gaseous SiH(OH)3, name: trihydroxysilane
functional: binary-encounter-Bethe (BEB) theory on G0W0 levels//ωB97X-D3(BJ)
remark: not checked against measurements
total electron-impact ionization cross section at 15 eV: 0.574 Å²
total electron-impact ionization cross section at 20 eV: 2.28 Å²
total electron-impact ionization cross section at 30 eV: 5.12 Å²
total electron-impact ionization cross section at 50 eV: 7.83 Å²
total electron-impact ionization cross section at 70 eV: 8.70 Å²
total electron-impact ionization cross section at 100 eV: 8.82 Å²

gaseous NbOCl3, name: trichlorooxoniobium
functional: binary-encounter-Bethe (BEB) theory on G0W0 levels//ωB97X-D3(BJ)
remark: not checked against measurements
total electron-impact ionization cross section at 15 eV: 1.48 Å²
total electron-impact ionization cross section at 20 eV: 5.23 Å²
total electron-impact ionization cross section at 30 eV: 10.2 Å²
total electron-impact ionization cross section at 50 eV: 14.2 Å²
total electron-impact ionization cross section at 70 eV: 15.2 Å²
total electron-impact ionization cross section at 100 eV: 14.8 Å²

gaseous AsF3, name: arsenic trifluoride
functional: binary-encounter-Bethe (BEB) theory on G0W0 levels//ωB97X-D3(BJ)
remark: not checked against measurements
total electron-impact ionization cross section at 15 eV: 0.108 Å²
total electron-impact ionization cross section at 20 eV: 1.02 Å²
total electron-impact ionization cross section at 30 eV: 3.03 Å²
total electron-impact ionization cross section at 50 eV: 5.18 Å²
total electron-impact ionization cross section at 70 eV: 6.06 Å²
total electron-impact ionization cross section at 100 eV: 6.43 Å²

gaseous AlOCl2, name: dichlorooxoaluminium
functional: binary-encounter-Bethe (BEB) theory on G0W0 levels//ωB97X-D3(BJ)
remark: not checked against measurements
total electron-impact ionization cross section at 15 eV: 0.871 Å²
total electron-impact ionization cross section at 20 eV: 3.37 Å²
total electron-impact ionization cross section at 30 eV: 6.76 Å²
total electron-impact ionization cross section at 50 eV: 9.59 Å²
total electron-impact ionization cross section at 70 eV: 10.2 Å²
total electron-impact ionization cross section at 100 eV: 9.90 Å²

gaseous WO2F2, name: difluorodioxotungsten
functional: binary-encounter-Bethe (BEB) theory on G0W0 levels//ωB97X-D3(BJ)
remark: not checked against measurements
total electron-impact ionization cross section at 15 eV: 0.304 Å²
total electron-impact ionization cross section at 20 eV: 1.81 Å²
total electron-impact ionization cross section at 30 eV: 4.60 Å²
total electron-impact ionization cross section at 50 eV: 7.49 Å²
total electron-impact ionization cross section at 70 eV: 8.66 Å²
total electron-impact ionization cross section at 100 eV: 9.14 Å²